Calculated properties

Calculations on an O atom (bonded to 2 Ga and 1 Zn; 2.41 Å from the defect) at an O vacancy (charge +2; the missing O was bonded to 2 Ga and 1 Zn; nearest metals Ga at 1.9 Å, Ga at 2.0 Å, Zn at 2.7 Å, Zn at 2.8 Å and Zn at 3.2 Å) in amorphous InGaZnO4 (cooled at 3 K/ps) with DFT-r2SCAN (remark: not checked against measurements; a learned potential made the glass; without the cell's charged background, about 0.2 eV higher per unit of positive charge; with the core hole its sign may differ) yield an initial-state O 1s binding-energy shift (relative to its element's mean in the defect-free film) of 0.75 eV and an initial-state O 1s binding-energy shift (relative to the same atom without the defect) of 0.30 eV.